| compound | space group | system | theory | remark | defect formation energy with EF halfway between the VBM and CBM [eV] |
|---|---|---|---|---|---|
| Cu₂O | Pn3̄m | Mg replacing Cu, at the chemical potential limit most favorable to the defect | r2SCAN with HSE06 band edges | - | 2.58 |
| CuGa2AsTe2 | I-4m2 | Cu on Ga's site, in the growth that favours it most | r2SCAN+rVV10 with HSE06 band edges | further charges may be stable | 0.14 |
| BaAuSF | Cmme | F on the S site, at the chemical potential limit most favorable to the defect | r2SCAN with HSE06 band edges | - | 1.67 |
| BiZnO₃ | R3 | Cl replacing O, 9b position, fractional coordinates 0.01, 0.31, 0.88, equilibrated with the material's decomposition products | r2SCAN with HSE06 band edges | further charges may be stable | 2.33 |